DFT-PBEsol gives SiGe in Cm (remark: doubtful) a mean electron mass of 0.24 m_e.
DFT-r2SCAN predicts that ordered ZnSe0.5Te0.5 in R3m has a mean electron mass of 0.13 m_e.
PBEsol+D3(BJ) gives ZnInAlO4 in Imma (-1.5% uniaxial strain along [010]) a mean electron mass of 0.25 m_e.
DFT-PBE predicts that In3ScO6 in R3 has a mean electron mass of 0.26 m_e.